With r²SCAN + one-dimensional multiphonon theory with HSE06 coupling, we obtain for an Au-for-Hf substitution in monoclinic HfO2 (total magnetic moment 0 μB for q = -1 and 1 μB for q = -2) (remark: the host also self-traps holes; other routes probably dominate; such values missed their lab check badly, and real capture can be far faster) a direct multiphonon hole capture cross-section at 300 K, charge state -2 of 3.1e-20 cm². Calculations on a Re-for-Ga substitution in wurtzite GaN [P6_3mc] (total magnetic moment 2 μB for q = +2 and 1 μB for q = +1) with r²SCAN + one-dimensional multiphonon theory with HSE06 coupling (remark: from an extrapolated curve; other routes probably dominate; depends on where the coupling is taken; such values missed their lab check badly, and real capture can be far faster) yield a direct NMP electron capture cross section, 300 K, charge state +2 of 3.2e-15 cm². With HISS + one-dimensional multiphonon theory with HSE06 coupling, we obtain for a Se-for-C substitution in 4H-SiC (at the h site of C, total magnetic moment 0 μ_B for q = +2 and 1 μ_B for q = +1) (remark: from an extrapolated curve; near or past the s-wave limit, so it only shows fast capture; such values missed their lab check badly, and real capture can be far faster) a direct NMP electron capture cross section, 300 K, charge state +2 of 1.7e-13 cm².